DFT results

Compound	Space group	Theory	Elastic shear modulus [GPa]	Young's modulus [GPa]
WC-type chromium monocarbide	P-6m2	DFT-r2SCAN	256	622